1. gas-phase SiCl(CH₃)₃ + SiH₃ → Si(CH₃)₃ + SiH₃Cl abstraction transition state, doublet path: ωB97X-D3(BJ) Si-Cl distance (breaking bond) 2.53 angstrom, Mayer bond order (MBO) of the Si–Cl bond being broken 0.47, Si-Cl distance (forming bond) 2.42 angstrom, MBO(Si···Cl) for the bond being formed 0.55